According to r²SCAN+rVV10, amorphous aluminum titanium hafnium oxide (Al0.43Ti0.36Hf0.21O1.785) (remark: a learned potential made the glass) has a harmonic heat capacity (500 K) of 0.630 J/(g K) and a harmonic heat capacity (600 K) of 0.658 J/(g K).